Task: estimate the r2SCAN on HSE06 geometries result for the Pd_C defect in diamond (C) (charge -1, spin 3/2, about Td symmetry, nucleus: Pd with 12 C at 1.87 to 2.58 Å, part of the defect and with the most spin) (remark: transition-metal guests' couplings missed their lab check; the orbital term is left out, and may be large).
Answer: ¹⁰⁵Pd axial hyperfine constant b (with A∥ = a + 2b) 0.00 MHz

Task: estimate the PBEsol on HSE06 geometries result for the Pd_Si defect in 4H-CSi [P6₃mc] (4H polytype, charge +1, spin 1/2, on the hexagonal site of Si, about C3v symmetry, nucleus: Pd with 4 C at 2.02 to 2.09 Å, part of the defect, 2.09 Å from the atom with the most spin) (remark: transition-metal guests' couplings missed their lab check; the orbital term is left out, and may be large).
Answer: ¹⁰⁵Pd axial hyperfine constant b (with A∥ = a + 2b) -28.9 MHz